DFT results

With HSE06, we obtain for Sr3Al3SiGeNbO14 in P3 (remark: doubtful: it includes the strain energy of another functional's geometry) an energy of mixing from Sr3Al3Ge2NbO14 and Sr3Al3Si2NbO14 in the P321 structure of -0.008 meV/atom.